Calculated properties

r2SCAN meta-GGA run on MoPt2-type Pt2W finished: shear modulus = 149 GPa, Young's modulus = 386 GPa
r2SCAN meta-GGA run on Zn3Al2S6 (R3) finished: shear modulus = 30 GPa, Young's modulus = 76 GPa